DFT results

PtCuSn2 in P-3m1, #164 by DFT (LDA) → E_f -0.4 eV/atom